First-principles data

Calculations on methanethiol adsorbed on a-Al<sub>2</sub>O<sub>3</sub> (7.2 OH/nm²) (1.11 nm² cell) with r2SCAN+rVV10 (remark: one patch of a glass that a learned potential made; the slab has a lower form) yield a nearest-neighbour distance from the molecule's S to surface Al of 2.55 angstrom and an adsorbate net charge from Bader analysis of 0.03 e.